thermal ALD of Mo on Mo(110) from Mo(PhEt)2, then N2H4, doses: 10 Pa for 2 s then 100 Pa for 10 s, with 5 s purges, PhEt: ethylbenzene / a mean-field microkinetic model on optB88-vdW//rev-vdW-DF2 (worse than guessing on published processes) (remark: this model missed its lab check; the model has no sink for the precursor's carbon, so any that stays limits growth; saturation is unsure, as dense layers rebuild the surface; no growth of Mo, with solid C favoured; that may be false, as this functional puts deposition too far uphill; not yet steady) / net growth per cycle (GPC) of Mo at 300 °C: 0.00 atoms/nm²